Computed values

crystal	space group	system	theory	average DOS within approximately ±0.4 eV of the Fermi level [states/eV per atom]
tetragonal Cu5Au2Pd	P4/mmm, #123	magnesium incorporated on the gold sublattice (next to 8 Cu and 4 Pd), 1 in 8	DFT-PBE	0.296
beta-Nb2N	P-31m	neutral Nb vacancy, 27-atom cell	DFT-PBEsol	0.424